DFT results

Q: What does RPBE give for niobium segregated at the Ru(0001)∥Si-terminated 3C-SiC(111) coincidence interface (solute coverage 1 atom per 0.76 nm², 4:3 coincidence cell, 30° rotation, SiC strained 1.4% and 1.4%) (remark: not checked against measurements; an idealized interface, with no sites tried inside the SiC)?
A: The lowest segregation energy, referenced to a substitutional site in bulk Ru (negative values favour segregation) is -0.91 eV.

Task: estimate the RPBE result for Hf at the coincidence interface of Ru(0001) with Ti-terminated TiN(111) (one solute atom per 1.01 nm², matched at 16:13 surface cells, rotated by 13.9°, TiN strained by 0.3% and 0.3%) (remark: not checked against measurements; an idealized interface, with no sites tried inside the TiN).
Answer: lowest segregation energy, referenced to a substitutional site in bulk Ru (negative values favour segregation) -0.27 eV

Q: What does r2SCAN give for Nb segregated to the coincidence interface between Ru(0001) and O-terminated alpha-quartz SiO2(0001) (most compressed Ru site, solute density 1/0.82 nm⁻², coincidence cell 13:4, twist 13.9°, ε(SiO2) = -0.9%, -0.9%) (remark: not checked against measurements; an idealized interface, with no sites tried inside the SiO2; may depend strongly on the coverage)?
A: The segregation energy relative to a substitutional site in bulk Ru (negative = favorable segregation) is -1.86 eV.

Q: What does PBEsol give for chlorine at the coincidence interface joining Ru(0001) to bcc Ta(110) (area per solute 0.76 nm², surface cell ratio 6:5, relative rotation 19.5°, residual Ta strain 0.2% / -1.8%) (remark: not checked against measurements; an idealized interface, with no sites tried inside the Ta)?
A: The lowest segregation energy, referenced to a substitutional site in bulk Ru (negative values favour segregation) is -1.56 eV.